DFT results

[DFT-HSE06] AuTi4C2As in P-6m2, hexagonal: electronic DOS in a window of about ±0.2 eV centered on the Fermi energy = 0.535 states/eV per atom
[DFT-HSE06] ilmenite-type magnesium metagermanate in R-3, rhombohedral, (10-11) surface, 4.1 Å film: electron affinity χ = 1.94 eV